Simulation summary

melt-quenched amorphous InGaZnO4 (quench rate 3 K/ps), Ga atom (bonded to 5 O; 2.13 Å from the defect) at an O vacancy (charge +2; the missing O was bonded to 3 Ga; nearest metals Ga at 1.6 Å, Ga at 2.1 Å, Ga at 2.7 Å, Ga at 2.7 Å and In at 3.2 Å) by DFT (r2SCAN) (remark: not checked against measurements; a learned potential made the glass; includes a lasting rearrangement of the glass; without the cell's charged background, about 0.2 eV higher per unit of positive charge; with the core hole its sign may differ) => initial-state Ga 1s core-level binding energy shift relative to the Ga average in the defect-free film 0.08 eV, initial-state ΔBE(Ga 1s) vs. the same atom without the defect -0.01 eV
amorphous indium gallium oxide with an atomic In:Ga ratio of 1:2, Ga atom (bonded to 4 O; 3.23 Å from the defect) at interstitial H (charge -1; as a hydroxyl; nearest metals Ga at 2.4 Å, Ga at 2.5 Å, Ga at 2.8 Å, In at 2.9 Å and In at 3.2 Å) by DFT (r2SCAN) (remark: not checked against measurements; a learned potential made the glass; metals trap two of the electrons, and in HSE06 such forms are almost never as stable as charge +1; includes a lasting rearrangement of the glass; without the cell's charged background, about 0.2 eV higher per unit of positive charge; with the core hole its sign may differ) => initial-state Ga 1s core-level binding energy shift relative to the Ga average in the defect-free film -0.57 eV, initial-state ΔBE(Ga 1s) vs. the same atom without the defect 0.02 eV
amorphous gallium zinc oxide with an atomic Ga:Zn ratio of 1:1, Ga atom (neighbours O at 1.82, 1.87, 1.88, 2.08 and 2.28 Å; nearest metal Zn at 2.90 Å; 2.42 Å from the defect) at interstitial H (charge +1; as a hydroxyl; nearest metals Zn at 2.4 Å, Ga at 2.4 Å, Zn at 2.4 Å, Ga at 2.6 Å and Zn at 3.0 Å) by DFT (r2SCAN) (remark: not checked against measurements; a learned potential made the glass; without the cell's charged background, about 0.2 eV higher per unit of positive charge; with the core hole its sign may differ) => initial-state Ga 1s core-level binding energy shift relative to the Ga average in the defect-free film 0.79 eV, initial-state ΔBE(Ga 1s) vs. the same atom without the defect 0.55 eV
amorphous gallium zinc oxide with an atomic Ga:Zn ratio of 5:1, Ga atom (bonded to 5 O; to 4 O without the defect; 3.43 Å from the defect) at interstitial H (charge -1; as a hydroxyl; nearest metals Ga at 2.4 Å, Ga at 2.5 Å, Ga at 2.8 Å, Ga at 3.0 Å and Ga at 3.2 Å) by DFT (r2SCAN) (remark: not checked against measurements; a learned potential made the glass; metals trap two of the electrons; includes a lasting rearrangement of the glass; without the cell's charged background, about 0.2 eV higher per unit of positive charge; with the core hole its sign may differ) => initial-state Ga 1s core-level binding energy shift relative to the Ga average in the defect-free film -0.29 eV, initial-state ΔBE(Ga 1s) vs. the same atom without the defect -0.11 eV
amorphous gallium zinc oxide with an atomic Ga:Zn ratio of 2:1, Ga atom (bonded to 4 O; 3.07 Å from the defect) at interstitial H (charge +1; as a hydroxyl; nearest metals Ga at 2.5 Å, Ga at 2.6 Å, Ga at 2.7 Å, Zn at 2.9 Å and Ga at 2.9 Å) by DFT (r2SCAN) (remark: not checked against measurements; a learned potential made the glass; includes a lasting rearrangement of the glass; without the cell's charged background, about 0.2 eV higher per unit of positive charge; with the core hole its sign may differ) => initial-state Ga 1s core-level binding energy shift relative to the Ga average in the defect-free film -0.15 eV, initial-state ΔBE(Ga 1s) vs. the same atom without the defect 0.05 eV
amorphous indium gallium oxide with an atomic In:Ga ratio of 1:5, Ga atom (bonded to 4 O; 3.42 Å from the defect) at an O vacancy holding one H (charge +1; as H on metal; the missing O was bonded to 3 Ga; nearest metals Ga at 1.9 Å, Ga at 2.2 Å, Ga at 2.5 Å, Ga at 3.4 Å and Ga at 3.4 Å) by DFT (r2SCAN) (remark: not checked against measurements; a learned potential made the glass; includes a lasting rearrangement of the glass; without the cell's charged background, about 0.2 eV higher per unit of positive charge; with the core hole its sign may differ) => initial-state Ga 1s core-level binding energy shift relative to the Ga average in the defect-free film 0.05 eV, initial-state ΔBE(Ga 1s) vs. the same atom without the defect 0.17 eV
amorphous Ga2O3, Ga atom (bonded to 4 O; 3.59 Å from the defect) at an O vacancy with one H 2.5 Å away (charge -1; as H on metal; the missing O was bonded to 3 Ga; the metals nearest to the vacant site are Ga at 1.1 Å, Ga at 1.6 Å, Ga at 2.5 Å, Ga at 3.1 Å and Ga at 3.4 Å) by DFT (r2SCAN) (remark: not checked against measurements; a learned potential made the glass; metals trap two of the electrons; without the cell's charged background, about 0.2 eV higher per unit of positive charge; with the core hole its sign may differ) => initial-state Ga 1s core-level binding energy shift relative to the Ga average in the defect-free film 0.46 eV, initial-state ΔBE(Ga 1s) vs. the same atom without the defect 0.15 eV